At the MACE-MPA-0 (machine-learned potential) level, LiKSO₄ (space group No. 82) shows an energy of formation of -2.04 eV per atom.
At the PBEsol level, MnRh₂Cd₄ (space group No. 123) shows an energy of formation of 0.07 eV per atom.
According to LAK, CdHfRh₄Zn₂ (space group No. 123) (remark: doubtful: it includes the strain energy of another functional's geometry) has an energy of formation of -0.58 eV per atom.
According to AM05, LiCu₂TaSeS₃ (space group No. 44) (remark: doubtful: it includes the strain energy of another functional's geometry) has an energy of formation of -0.75 eV per atom.
According to HSE06+D3(BJ), Ga₄Te₂SeS (space group No. 160) has an energy of formation of -0.52 eV per atom.
At the HSE06+D3(BJ) level, NbSnS₂Se₂ (space group No. 12) shows an energy of formation of -0.71 eV per atom.
At the r2SCAN level, TaW₄Co₄ (space group No. 139) shows an energy of formation of 0.31 eV per atom.
At the PBEsol level, Cs₂MgCoAg₂S₄ (space group No. 21) shows an energy of formation of -0.75 eV per atom.
According to HSE06, CoWSb2 (space group P63/mmc) has an energy of formation of 0.35 eV per atom.
According to LDA, Cu₂Pd₂In₃Sn (space group No. 25) (remark: doubtful: it includes the strain energy of another functional's geometry) has an energy of formation of -0.17 eV per atom.
At the r2SCAN level, WZnSi₂ (space group No. 119) shows an energy of formation of 0.34 eV per atom.
According to r2SCAN+D3(BJ), Li₂GeSe₃ (space group No. 9) (remark: doubtful: it includes the strain energy of another functional's geometry) has an energy of formation of -0.90 eV per atom.